DFT results

## URhSi [Pnma]
r²SCAN results
plasma frequency: 1.63 eV
rms Fermi velocity: 1.41 ×10⁵ m/s
resistivity times mean free path: 30.4 ×10⁻¹⁶ Ω m²
lowest plasma frequency: 1.46 eV
highest plasma frequency: 1.72 eV
resistivity times mean free path along best axis: 27.5 ×10⁻¹⁶ Ω m²

## IrPd<sub>5</sub>Zn<sub>6</sub> [#65]
r²SCAN results
plasma frequency: 5.51 eV
rms Fermi velocity: 7.74 ×10⁵ m/s
resistivity times mean free path: 13.9 ×10⁻¹⁶ Ω m²
lowest plasma frequency: 5.26 eV
highest plasma frequency: 5.80 eV
resistivity times mean free path along best axis: 12.2 ×10⁻¹⁶ Ω m²

## ordered Hf<sub>0.5</sub>Zr<sub>1.5</sub>CSe [#156]
r²SCAN results
plasma frequency: 2.95 eV
rms Fermi velocity: 5.66 ×10⁵ m/s
resistivity times mean free path: 34.6 ×10⁻¹⁶ Ω m²
lowest plasma frequency: 2.31 eV
highest plasma frequency: 3.23 eV
resistivity times mean free path along best axis: 28.8 ×10⁻¹⁶ Ω m²

## Th6C3N2H [C2/m]
r²SCAN results
plasma frequency: 3.62 eV
rms Fermi velocity: 4.72 ×10⁵ m/s
resistivity times mean free path: 18.7 ×10⁻¹⁶ Ω m²
lowest plasma frequency: 3.35 eV
highest plasma frequency: 3.88 eV
resistivity times mean free path along best axis: 17.2 ×10⁻¹⁶ Ω m²

## Zr<sub>2</sub>GaBi<sub>3</sub> [#115]
r²SCAN results
plasma frequency: 3.82 eV
rms Fermi velocity: 5.85 ×10⁵ m/s
resistivity times mean free path: 21.2 ×10⁻¹⁶ Ω m²
lowest plasma frequency: 2.09 eV
highest plasma frequency: 4.44 eV
resistivity times mean free path along best axis: 15.8 ×10⁻¹⁶ Ω m²

## C<sub>28</sub>H<sub>26</sub>FeN<sub>4</sub>O<sub>18</sub> [#2]
r²SCAN+rVV10 results
plasma frequency: 0.38 eV
rms Fermi velocity: 0.56 ×10⁵ m/s
resistivity times mean free path: 339 ×10⁻¹⁶ Ω m²
lowest plasma frequency: 0.06 eV
highest plasma frequency: 0.65 eV
resistivity times mean free path along best axis: 127 ×10⁻¹⁶ Ω m²

## MgNiPdZn [I-4m2]
r²SCAN results
plasma frequency: 6.45 eV
rms Fermi velocity: 9.50 ×10⁵ m/s
resistivity times mean free path: 11.4 ×10⁻¹⁶ Ω m²
lowest plasma frequency: 5.45 eV
highest plasma frequency: 8.09 eV
resistivity times mean free path along best axis: 7.23 ×10⁻¹⁶ Ω m²

## NbNiB [#12]
r²SCAN results
plasma frequency: 3.93 eV
rms Fermi velocity: 4.06 ×10⁵ m/s
resistivity times mean free path: 13.8 ×10⁻¹⁶ Ω m²
lowest plasma frequency: 3.33 eV
highest plasma frequency: 4.25 eV
resistivity times mean free path along best axis: 12.5 ×10⁻¹⁶ Ω m²

## Zr3Cu4Si4 [Immm]
r²SCAN results
plasma frequency: 3.45 eV
rms Fermi velocity: 3.92 ×10⁵ m/s
resistivity times mean free path: 18.3 ×10⁻¹⁶ Ω m²
lowest plasma frequency: 3.16 eV
highest plasma frequency: 3.87 eV
resistivity times mean free path along best axis: 14.1 ×10⁻¹⁶ Ω m²

## Sc<sub>5</sub>Mg<sub>4</sub>Zr [#123]
r²SCAN results
plasma frequency: 2.18 eV
rms Fermi velocity: 2.09 ×10⁵ m/s
resistivity times mean free path: 25.2 ×10⁻¹⁶ Ω m²
lowest plasma frequency: 1.49 eV
highest plasma frequency: 2.45 eV
resistivity times mean free path along best axis: 20.0 ×10⁻¹⁶ Ω m²

## YbAuAl [Pnma]
r²SCAN results
plasma frequency: 3.14 eV
rms Fermi velocity: 3.27 ×10⁵ m/s
resistivity times mean free path: 17.6 ×10⁻¹⁶ Ω m²
lowest plasma frequency: 2.68 eV
highest plasma frequency: 3.62 eV
resistivity times mean free path along best axis: 13.4 ×10⁻¹⁶ Ω m²

## Sc4Pt3Sn [R-3m]
r²SCAN results
plasma frequency: 3.97 eV
rms Fermi velocity: 4.43 ×10⁵ m/s
resistivity times mean free path: 14.6 ×10⁻¹⁶ Ω m²
lowest plasma frequency: 3.37 eV
highest plasma frequency: 4.24 eV
resistivity times mean free path along best axis: 13.0 ×10⁻¹⁶ Ω m²

## YCo<sub>3</sub>Cu<sub>2</sub> [#191]
r²SCAN results
plasma frequency: 3.28 eV
rms Fermi velocity: 3.65 ×10⁵ m/s
resistivity times mean free path: 18.1 ×10⁻¹⁶ Ω m²
lowest plasma frequency: 3.25 eV
highest plasma frequency: 3.29 eV
resistivity times mean free path along best axis: 15.6 ×10⁻¹⁶ Ω m²

## MoRu4Al3 [P4/mmm]
r²SCAN results
plasma frequency: 4.11 eV
rms Fermi velocity: 5.25 ×10⁵ m/s
resistivity times mean free path: 17.0 ×10⁻¹⁶ Ω m²
lowest plasma frequency: 3.47 eV
highest plasma frequency: 4.39 eV
resistivity times mean free path along best axis: 15.4 ×10⁻¹⁶ Ω m²

## Ba<sub>2</sub>NiRhBi<sub>4</sub> [#38]
r²SCAN+rVV10 results
plasma frequency: 3.02 eV
rms Fermi velocity: 5.21 ×10⁵ m/s
resistivity times mean free path: 30.1 ×10⁻¹⁶ Ω m²
lowest plasma frequency: 2.26 eV
highest plasma frequency: 3.86 eV
resistivity times mean free path along best axis: 19.4 ×10⁻¹⁶ Ω m²

## Ba<sub>2</sub>RuRhSi<sub>2</sub> [#115]
r²SCAN+rVV10 results
plasma frequency: 2.47 eV
rms Fermi velocity: 3.79 ×10⁵ m/s
resistivity times mean free path: 31.9 ×10⁻¹⁶ Ω m²
lowest plasma frequency: 2.31 eV
highest plasma frequency: 2.54 eV
resistivity times mean free path along best axis: 30.4 ×10⁻¹⁶ Ω m²

## CaY3Sb4 [P2/c]
r²SCAN+rVV10 results
plasma frequency: 2.73 eV
rms Fermi velocity: 5.16 ×10⁵ m/s
resistivity times mean free path: 37.1 ×10⁻¹⁶ Ω m²
lowest plasma frequency: 2.38 eV
highest plasma frequency: 2.98 eV
resistivity times mean free path along best axis: 31.5 ×10⁻¹⁶ Ω m²

## Y<sub>2</sub>Co<sub>3</sub>Ru [#166]
r²SCAN results
plasma frequency: 3.38 eV
rms Fermi velocity: 3.81 ×10⁵ m/s
resistivity times mean free path: 17.8 ×10⁻¹⁶ Ω m²
lowest plasma frequency: 3.12 eV
highest plasma frequency: 3.84 eV
resistivity times mean free path along best axis: 14.4 ×10⁻¹⁶ Ω m²

## Mg8PtAu2 [C2/m]
r²SCAN results
plasma frequency: 6.09 eV
rms Fermi velocity: 9.11 ×10⁵ m/s
resistivity times mean free path: 12.7 ×10⁻¹⁶ Ω m²
lowest plasma frequency: 5.34 eV
highest plasma frequency: 6.48 eV
resistivity times mean free path along best axis: 11.6 ×10⁻¹⁶ Ω m²

## GdFe2GeP [I4mm]
r²SCAN results
plasma frequency: 2.02 eV
rms Fermi velocity: 2.45 ×10⁵ m/s
resistivity times mean free path: 35.0 ×10⁻¹⁶ Ω m²
lowest plasma frequency: 1.69 eV
highest plasma frequency: 2.55 eV
resistivity times mean free path along best axis: 25.4 ×10⁻¹⁶ Ω m²

## La<sub>8</sub>Rh<sub>3</sub>IrAu<sub>4</sub> [#166]
r²SCAN results
plasma frequency: 3.34 eV
rms Fermi velocity: 5.06 ×10⁵ m/s
resistivity times mean free path: 24.0 ×10⁻¹⁶ Ω m²
lowest plasma frequency: 3.16 eV
highest plasma frequency: 3.69 eV
resistivity times mean free path along best axis: 19.5 ×10⁻¹⁶ Ω m²

## LaAu4In5 [C2/m]
r²SCAN results
plasma frequency: 4.60 eV
rms Fermi velocity: 6.88 ×10⁵ m/s
resistivity times mean free path: 17.2 ×10⁻¹⁶ Ω m²
lowest plasma frequency: 3.48 eV
highest plasma frequency: 5.73 eV
resistivity times mean free path along best axis: 11.6 ×10⁻¹⁶ Ω m²

## BaZnGa [#44]
r²SCAN results
plasma frequency: 2.55 eV
rms Fermi velocity: 3.93 ×10⁵ m/s
resistivity times mean free path: 35.2 ×10⁻¹⁶ Ω m²
lowest plasma frequency: 2.27 eV
highest plasma frequency: 2.75 eV
resistivity times mean free path along best axis: 29.7 ×10⁻¹⁶ Ω m²

## Ba4AuGa [P4/mmm]
r²SCAN+rVV10 results
plasma frequency: 2.61 eV
rms Fermi velocity: 3.87 ×10⁵ m/s
resistivity times mean free path: 30.5 ×10⁻¹⁶ Ω m²
lowest plasma frequency: 1.19 eV
highest plasma frequency: 3.08 eV
resistivity times mean free path along best axis: 22.4 ×10⁻¹⁶ Ω m²

## Ca3Zn4Ge2 [C2/m]
r²SCAN results
plasma frequency: 3.68 eV
rms Fermi velocity: 6.25 ×10⁵ m/s
resistivity times mean free path: 24.0 ×10⁻¹⁶ Ω m²
lowest plasma frequency: 2.89 eV
highest plasma frequency: 4.25 eV
resistivity times mean free path along best axis: 17.5 ×10⁻¹⁶ Ω m²

## HfCoCu [#63]
r²SCAN results
plasma frequency: 4.07 eV
rms Fermi velocity: 3.41 ×10⁵ m/s
resistivity times mean free path: 11.5 ×10⁻¹⁶ Ω m²
lowest plasma frequency: 3.60 eV
highest plasma frequency: 4.33 eV
resistivity times mean free path along best axis: 9.36 ×10⁻¹⁶ Ω m²

## Ir<sub>2</sub>FeAl [#123]
r²SCAN results
plasma frequency: 4.85 eV
rms Fermi velocity: 6.78 ×10⁵ m/s
resistivity times mean free path: 16.6 ×10⁻¹⁶ Ω m²
lowest plasma frequency: 3.78 eV
highest plasma frequency: 5.30 eV
resistivity times mean free path along best axis: 13.4 ×10⁻¹⁶ Ω m²

## AgAs [P212121]
r²SCAN results
plasma frequency: 0.84 eV
rms Fermi velocity: 3.07 ×10⁵ m/s
resistivity times mean free path: 244 ×10⁻¹⁶ Ω m²
lowest plasma frequency: 0.59 eV
highest plasma frequency: 1.00 eV
resistivity times mean free path along best axis: 169 ×10⁻¹⁶ Ω m²

## V5B2Sb [I4/mcm]
r²SCAN results
plasma frequency: 1.98 eV
rms Fermi velocity: 2.18 ×10⁵ m/s
resistivity times mean free path: 30.5 ×10⁻¹⁶ Ω m²
lowest plasma frequency: 1.81 eV
highest plasma frequency: 2.29 eV
resistivity times mean free path along best axis: 22.2 ×10⁻¹⁶ Ω m²

## Ba<sub>2</sub>Ga<sub>3</sub>Sn [#25]
r²SCAN results
plasma frequency: 2.48 eV
rms Fermi velocity: 4.18 ×10⁵ m/s
resistivity times mean free path: 34.2 ×10⁻¹⁶ Ω m²
lowest plasma frequency: 2.33 eV
highest plasma frequency: 2.66 eV
resistivity times mean free path along best axis: 30.9 ×10⁻¹⁶ Ω m²

## Sr<sub>2</sub>PdAu<sub>2</sub> [#12]
r²SCAN results
plasma frequency: 3.38 eV
rms Fermi velocity: 5.77 ×10⁵ m/s
resistivity times mean free path: 26.7 ×10⁻¹⁶ Ω m²
lowest plasma frequency: 2.92 eV
highest plasma frequency: 3.92 eV
resistivity times mean free path along best axis: 20.6 ×10⁻¹⁶ Ω m²

## Sc2HfZrP4 [P2/m]
r²SCAN results
plasma frequency: 5.06 eV
rms Fermi velocity: 7.00 ×10⁵ m/s
resistivity times mean free path: 14.3 ×10⁻¹⁶ Ω m²
lowest plasma frequency: 4.90 eV
highest plasma frequency: 5.30 eV
resistivity times mean free path along best axis: 13.3 ×10⁻¹⁶ Ω m²